Simulation summary

BaAgP [P63/mmc], temperature: 600, bands: hse06, carriers: holes, doping: 19 / perturbation theory (r2SCAN) / optical dielectric constant (AMSET input) 10.8
Dy₃Er₃Pb₂B₂ [Amm2] / r²SCAN / E_form -0.46 eV per atom
Sc₃ZrN₄ [Cmmm] / r²SCAN / atomic volume 11.5 Å3/atom
Ti₂CBr₂ [P3̄m1], spin-orbit: if heavy / r²SCAN / r2SCAN square-wire resistivity ρ (w = 8 nm, T = 300 K, any SOC correction included) 43.4 micro-ohm cm
LaCdGaTiO₆ [Pc] / r2SCANh / atomic volume 11.4 Å3/atom
CuAuAs₂Te₂ [Cc], temperature: 300 / r2SCAN+rVV10 / max. principal κL (300 K, BTE, r2SCAN) 2.55 W m-1 K-1 / direction-averaged phonon thermal conductivity of the isotopically pure crystal at room temperature from the Boltzmann transport equation with r2SCAN 1.92 W m-1 K-1 / Γ_4ph/Γ_total of heat-carrying phonons at room temperature (r2SCAN, BTE) 11.8 % / phonon mean free path at 50% cumulative lattice thermal conductivity at room temperature (BTE, r2SCAN) 41.7 nm / κL along a at room temperature (BTE, r2SCAN) 2.54 W m-1 K-1 / component of the lattice thermal conductivity tensor along b at room temperature (DFT-r2SCAN, BTE) 1.08 W m-1 K-1
FeNiB₂ [I4₁md], double counting: fixed, bands: r2scan, kelvin: 600 / r2SCAN+DMFT at 600 K with a fixed double counting / relative change in resistivity for a tenfold reduction in the assumed scattering rate 33 % / paramagnetic DMFT electronic thermal conductivity at 600 K 8.8 W m-1 K-1
In₂P₃N₇ [P4̄2₁m] / HSE / theoretical smallest direct gap 3.43 eV / theoretical band gap including spin-orbit coupling 2.92 eV
ordered ScTe₀.₅S₀.₅ [P6₃/mmc] / r²SCAN / E_form -1.76 eV per atom
TaNb₂O₃ [P4/mmm] / r²SCAN / shear elastic modulus 165 GPa / E-modulus 410 GPa
TiMo₂C₂ [P3̄m1] / r²SCAN / calculated density 7.67 g/cm^3 / formation energy with respect to competing phases -10 meV atom⁻¹ / cohesive energy per atom 6.75 eV per atom / total DOS at the Fermi energy 0.36 per eV per atom
BiSbB₆O₁₂ [P2] / r2SCANh / theoretical band gap including spin-orbit coupling 4.77 eV / calculated density 4.39 g/cm^3 / formation energy with respect to competing phases 9 meV atom⁻¹